First-principles data

trigonal Ga3As2Sb in P3m1, no. 156, (11-20)-oriented surface, film 6.3 angstroms in thickness; DFT (PBE); ionization energy 4.89 eV
trigonal ordered ZnS0.5Se0.5 in P3m1, no. 156, (11-20)-oriented surface, film 5.8 angstroms in thickness; PBE+D3; ionization energy 6.03 eV
orthorhombic ordered Ge0.5Si0.5O2 in P21212, no. 18, (010)-oriented surface, film 7.0 angstroms in thickness; HSE06@PBE; calculated VBM–CBM gap 4.55 eV
orthorhombic TiNbSi2 in Immm, no. 71, (100)-oriented surface, film 7.2 angstroms in thickness; DFT (PBEsol) (remark: doubtful: it includes the strain energy of another functional's geometry); specific surface energy 2.19 J m⁻²
orthorhombic LiBiI4 in Imma, no. 74, (110)-oriented surface, film 12.5 angstroms in thickness; PBE+D3(BJ); electron affinity χ 4.29 eV
trigonal ordered CdSe0.5Te0.5 in P3m1, no. 156, (11-20)-oriented surface, film 6.7 angstroms in thickness; HSE06@PBE; electron affinity χ 3.63 eV
Zr4TiC5 in C2/m, (100) surface, 14.2 Å film; DFT (PBE); electronic DOS in a window of about ±0.2 eV centered on the Fermi energy 0.367 states/eV per atom
Cr2Te3 in R-3, (11-20) surface, 6.8 Å film; PET-OMat-S (machine-learned potential); specific surface energy 0.47 J m⁻²
orthorhombic ordered InTe0.5S0.5 in Pmn21, no. 31, (100)-oriented surface, film 8.4 angstroms in thickness; DFT (PBE); electron affinity χ 4.37 eV
Mg2CdZnO4 in P3m1, (11-20) surface, 8.4 Å film; HSE06 hybrid DFT; electron affinity χ 3.69 eV
cubic lithium antimonide in Pm-3m, no. 221, V(Li)^0 center (site 2 of 2), 32 atoms per supercell; r2SCAN meta-GGA; average outward relaxation of the first-neighbor shell around the defect -0.025 Å; maximum atomic displacement in the host lattice 0.199 Å
trigonal ordered W0.5Mo0.5STe in P3m1, no. 156, Se(S) center (next to 3 W), 1/8 substitution; PBE+D3(BJ); calculated largest E_g near the Fermi energy 0.434 eV; calculated gap between the highest occupied and lowest unoccupied levels 0.434 eV
CoNiGeSi in Pmc21; SevenNet-0 (machine-learned potential); V/N 12.7 Å3/atom
InS, sheet; DFT (PBE); electron affinity χ 4.66 eV
tetragonal InGa2Sb3 in I-4m2, no. 119, (100)-oriented surface, film 4.4 angstroms in thickness; DFT (PBEsol); specific surface energy 0.43 J m⁻²
rhombohedral nickel monoaluminide in R-3m, no. 166, (11-20)-oriented surface, film 8.1 angstroms in thickness; DFT-LDA; electronic DOS in a window of about ±0.2 eV centered on the Fermi energy 0.579 states/eV per atom